DFT (PBEsol) predicts that Al4Co5Ge [No. 123] (under uniaxial strain of +1% in the [001] direction, other dimensions fixed) (remark: without LO-TO splitting) has a highest-frequency Γ mode without LO–TO splitting of 397 cm-1.